First-principles data

According to r²SCAN+D3(BJ)-ATM, the (100) surface of Zr6MoRh [I4/mmm] (9.3 Å film) has a density of states N(E) averaged over approximately E_F ± 0.2 eV of 1.089 states/eV per atom.
According to r2SCAN meta-GGA, a (110) slab of intermetallic MgNbPt2 [P4/mmm] (4.0-Å-thick slab) has a density of states N(E) averaged over approximately E_F ± 0.2 eV of 0.746 states/eV per atom.
At the DFT-LDA level, Sc2Ni2In [P4/mbm] (remark: doubtful) shows a density of states N(E) averaged over approximately E_F ± 0.2 eV of 0.762 states/eV per atom.
At the DFT (PBEsol) level, a (100) film of Pt4NiCu5 (about 13 Å thick (on the ordered crystal's own axes), with Ru for the outermost Cu) shows a density of states N(E) averaged over approximately E_F ± 0.2 eV of 1.034 states/eV per atom, a spin polarisation near the Fermi level of -5.61 % and a largest local magnetic moment (spin contribution) of 1.491 μ_B.
At the r2SCAN meta-GGA level, a (100) slab of titanium platinum silicide Ti2PtSi2 [P4/mbm] (12.4-Å-thick slab) shows a density of states N(E) averaged over approximately E_F ± 0.2 eV of 0.671 states/eV per atom.
At the r2SCAN meta-GGA level, a (100) slab of intermetallic SrPtGa3 [I4mm] (8.7-Å-thick slab) shows a density of states N(E) averaged over approximately E_F ± 0.2 eV of 0.437 states/eV per atom.
At the HSE06 hybrid DFT level, a (100) slab of intermetallic La4Ag3Sn [I4/mmm] (5.4-Å-thick slab) shows a density of states N(E) averaged over approximately E_F ± 0.2 eV of 0.946 states/eV per atom.
According to PBEsol+SOC, the yttrium iron silicide YFeSi [P4/nmm] has a density of states N(E) averaged over approximately E_F ± 0.2 eV of 0.963 states/eV per atom.
According to r2SCAN meta-GGA, the (0001) surface of Ni3Ge2 [R-3m] (6.1 Å film) has a density of states N(E) averaged over approximately E_F ± 0.2 eV of 0.655 states/eV per atom.
At the vdW-DF-cx level, a (100)-cut slab of intermetallic Mn3Ga2Al2 (≈8-Å-thick layer with the outermost Al substituted by Tl, indices in the ordered crystal's lattice basis) shows a density of states N(E) averaged over approximately E_F ± 0.2 eV of 0.695 states/eV per atom, a spin polarisation near the Fermi level of -22.37 % and a largest local magnetic moment (spin contribution) of 3.151 μ_B.
According to HSE06 hybrid DFT, a (100) slab of intermetallic Ta3Ni4 [I4/mmm] (4.7-Å-thick slab) has a density of states N(E) averaged over approximately E_F ± 0.2 eV of 0.694 states/eV per atom.
According to r²SCAN+rVV10, the (100) surface of Ta6Nb5 [C2/m] (17.6 Å film) has a density of states N(E) averaged over approximately E_F ± 0.2 eV of 1.219 states/eV per atom.
At the r2SCAN meta-GGA level, a (101) slab of intermetallic Co5InAl4 [P4/mmm] (8.4-Å-thick slab) shows a density of states N(E) averaged over approximately E_F ± 0.2 eV of 0.366 states/eV per atom, a spin polarisation near the Fermi level of -0.95 % and a largest local magnetic moment (spin contribution) of 1.929 μ_B.
At the HSE06 hybrid DFT level, CoPdNi3 [Cm] shows a density of states N(E) averaged over approximately E_F ± 0.2 eV of 0.289 states/eV per atom, a spin polarisation near the Fermi level of -24.36 % and a largest local magnetic moment (spin contribution) of 2.181 μ_B.
According to r2SCAN meta-GGA, intermetallic Ag2Cu3Al [P2/m] has a density of states N(E) averaged over approximately E_F ± 0.2 eV of 0.261 states/eV per atom.
According to HSE06 hybrid DFT, a (110) slab of intermetallic ScPdAuZn [F-43m] (11.3-Å-thick slab) (remark: doubtful: the k-mesh, or the interpolation on it, may be too coarse) has a density of states N(E) averaged over approximately E_F ± 0.2 eV of 0.474 states/eV per atom.
At the DFT (PBEsol) level, the niobium ruthenium telluride Nb2RuTe4 [C2/m] shows a density of states N(E) averaged over approximately E_F ± 0.2 eV of 0.529 states/eV per atom, a Hill-averaged shear modulus G_H of 51.53 GPa, a Hill-averaged Young's modulus of 132.2 GPa, a VRH Poisson's ratio of 0.283, a longitudinal wave velocity of the polycrystalline aggregate of 4.462 km s⁻¹ and a polycrystalline transverse sound velocity of 2.455 km s⁻¹.
At the DFT (PBEsol) level, a (100)-cut slab of intermetallic Fe2Pt2Ni5 (≈12-Å-thick layer with the outermost Ni substituted by Pd, indices in the ordered crystal's lattice basis) shows a density of states N(E) averaged over approximately E_F ± 0.2 eV of 1.017 states/eV per atom, a spin polarisation near the Fermi level of -60.52 % and a largest local magnetic moment (spin contribution) of 2.908 μ_B.
According to BEEF-vdW, a (100) slab of intermetallic FeCo2Pt [I-4m2] (5.4-Å-thick slab) has a density of states N(E) averaged over approximately E_F ± 0.2 eV of 1.138 states/eV per atom, a spin polarisation near the Fermi level of -72.15 % and a largest local magnetic moment (spin contribution) of 3.038 μ_B.
At the r2SCAN meta-GGA level, a (100) film of BaMnFeP2 (about 8 Å thick, with Co for the outermost Mn) shows a density of states N(E) averaged over approximately E_F ± 0.2 eV of 0.388 states/eV per atom, a spin polarisation near the Fermi level of 15.28 % and a largest local magnetic moment (spin contribution) of 2.658 μ_B.
According to AM05, a (110) slab of intermetallic Fe6PtPdNi2 [P4mm] (5.6-Å-thick slab) has a density of states N(E) averaged over approximately E_F ± 0.2 eV of 0.914 states/eV per atom and a largest local magnetic moment (spin contribution) of 3.175 μ_B.
According to HSE06 hybrid DFT, a (100) slab of scandium cobalt antimonide ScCo4Sb2 [P4_2/mnm] (10.9-Å-thick slab) has a density of states N(E) averaged over approximately E_F ± 0.2 eV of 0.180 states/eV per atom, a spin polarisation near the Fermi level of 26.41 % and a largest local magnetic moment (spin contribution) of 2.140 μ_B.
At the r2SCAN meta-GGA level, the yttrium boride YB [Cmcm] shows a density of states N(E) averaged over approximately E_F ± 0.2 eV of 0.615 states/eV per atom and an average band velocity magnitude at E_F of 4.522 10⁵ m/s.
At the DFT-LDA level, a (100) slab of intermetallic CrCoPt2 [I4/mmm] (5.6-Å-thick slab) (remark: not the ground state) shows a density of states N(E) averaged over approximately E_F ± 0.2 eV of 1.846 states/eV per atom, a spin polarisation near the Fermi level of 10.96 % and a largest local magnetic moment (spin contribution) of 2.961 μ_B.
At the r2SCAN meta-GGA level, a (110) slab of intermetallic LaScPd2 [P4/mmm] (11.9-Å-thick slab) shows a density of states N(E) averaged over approximately E_F ± 0.2 eV of 0.817 states/eV per atom.
According to MS-PBEl, a (001) slab of Y2SiS [I4_1/amd] (11.3-Å-thick slab) has a density of states N(E) averaged over approximately E_F ± 0.2 eV of 0.118 states/eV per atom.
At the r²SCAN+rVV10 level, a (10-10) slab of intermetallic ScCo2 [P6_3/mmc] (12.4-Å-thick slab) shows a density of states N(E) averaged over approximately E_F ± 0.2 eV of 0.750 states/eV per atom, a spin polarisation near the Fermi level of -33.83 % and a largest local magnetic moment (spin contribution) of 1.954 μ_B.
At the BEEF-vdW level, a (010) slab of vanadium molybdenum arsenide VMoAs4 [Cm] (8.2-Å-thick slab) shows a density of states N(E) averaged over approximately E_F ± 0.2 eV of 0.436 states/eV per atom.
According to r2SCAN meta-GGA, a (010) slab of intermetallic Y2Al [Pnma] (5.1-Å-thick slab) has a density of states N(E) averaged over approximately E_F ± 0.2 eV of 1.730 states/eV per atom.
According to HSE06 hybrid DFT, the (10-10) surface of Ti3W3Al2 [R32] (6.1 Å film) has a density of states N(E) averaged over approximately E_F ± 0.2 eV of 0.584 states/eV per atom.
At the r²SCAN+SOC level, a (100) slab of intermetallic Pt4Cu3 [I4/mmm] (4.1-Å-thick slab) shows a density of states N(E) averaged over approximately E_F ± 0.2 eV of 1.058 states/eV per atom.
At the WC level, a (100) slab of intermetallic Ba3Pd2Ga2 [Immm] (8.7-Å-thick slab) shows a density of states N(E) averaged over approximately E_F ± 0.2 eV of 0.675 states/eV per atom.